Simulation summary

Formula & Symmetry & Functional & Remark & ω$_{max}$(Γ) [cm-1] \\
\hline
Ba$_2$Pt$_6$Si & C2/m & PBEsol & without LO-TO splitting & 330 \\